With transition-state theory on HSE06-D3(BJ)//r²SCAN+rVV10, we obtain for the etch step (*O)SiF3 + H(g) → *O• + SiHF3(g) (H• breaking the last Si-O back bond, from the Si side; once the site has reacted with 2 HF) on α-cristobalite SiO2(101) with 4.9 F per nm² (1.63 nm² cell) (remark: this method missed its lab check on barriers; semilocal DFT tends to lower or remove radicals' barriers) a log10 of the rate per vacant site in s⁻¹ for barrier crossing from the gas phase, 1 Torr and 25 °C of -37.5, a log10 of the rate per vacant site in s⁻¹ for barrier crossing from the gas phase, 1 Torr and 250 °C of -19.3 and a log10 of the rate per vacant site in s⁻¹ for barrier crossing from the gas phase, 1 Torr and 600 °C of -9.7.